{"formula": "NaCl-type SSc", "xc": "PBEsol", "density of states N(E) averaged over approximately EF ± 0.4 eV [states/eV per atom]": 0.492}
{"formula": "PtSe₈Sn₂Ti", "sg": "P2/m", "case": "Se(Sn)× center (site 2 of 2), calculated in a cell of 24 atoms", "xc": "r²SCAN+SOC", "density of states N(E) averaged over approximately EF ± 0.4 eV [states/eV per atom]": 0.158}
{"formula": "YAl", "sg": "Pm-3m", "xc": "HSE03", "density of states N(E) averaged over approximately EF ± 0.4 eV [states/eV per atom]": 0.351}
{"formula": "BaIn₃Pt", "sg": "P4/nmm", "case": "V(Pt)× center, calculated in a cell of 30 atoms", "xc": "r2SCAN", "density of states N(E) averaged over approximately EF ± 0.4 eV [states/eV per atom]": 0.465}
{"formula": "SrIrIn2Ga2", "sg": "Pmma", "case": "neutral Ir vacancy, 24-atom cell", "xc": "HSE06", "density of states N(E) averaged over approximately EF ± 0.4 eV [states/eV per atom]": 0.242}
{"formula": "GaSiTi₆", "sg": "P-6m2", "case": "Al(Si) center, 1 in every 6 substituted", "xc": "r2SCAN", "density of states N(E) averaged over approximately EF ± 0.4 eV [states/eV per atom]": 0.854}
{"formula": "Sb₅Ti₁₁", "sg": "C2", "xc": "HSE12", "density of states N(E) averaged over approximately EF ± 0.4 eV [states/eV per atom]": 0.535}
{"formula": "CS₃Y₄", "sg": "I4/mmm", "case": "Cl(S) center (site 1 of 2), 1 in every 12 substituted", "xc": "r2SCAN", "density of states N(E) averaged over approximately EF ± 0.4 eV [states/eV per atom]": 0.308}
{"formula": "GeHfNi", "sg": "Pnma", "xc": "SG4", "density of states N(E) averaged over approximately EF ± 0.4 eV [states/eV per atom]": 0.400}
{"formula": "Ba₂Pt₃Zn₆", "sg": "P31m", "case": "Znᵢ× center, calculated in a cell of 33 atoms", "xc": "r2SCAN", "density of states N(E) averaged over approximately EF ± 0.4 eV [states/eV per atom]": 0.371}
{"formula": "Ni₂VZn", "sg": "P4/mmm", "xc": "r2SCAN", "density of states N(E) averaged over approximately EF ± 0.4 eV [states/eV per atom]": 0.673}
{"formula": "Ba₂Ge₄Rh₅", "sg": "Fmmm", "xc": "PBEsol", "density of states N(E) averaged over approximately EF ± 0.4 eV [states/eV per atom]": 0.408}